Co6PdPtSi8 (R3) was studied in DFT-PBE, where its density of states within about 0.4 eV of the Fermi level equals 0.353 states/eV per atom.

Within DFT-PBEsol, HfTi3Si4 (Pm) is found to have a density of states within about 0.4 eV of the Fermi level of 0.379 states/eV per atom.